{"compound": "tetrataenite (NiFe)", "system": "(110) face, film thickness 8.9 Å", "method": "EAM (force field)", "E_surf [J/m^2]": 1.70}
{"compound": "α′-CoFe(110) surface", "system": "film thickness 11.9 Å", "method": "DFT (LDA)", "remark": "doubtful: it includes the strain energy of another functional's geometry", "E_surf [J/m^2]": 3.03}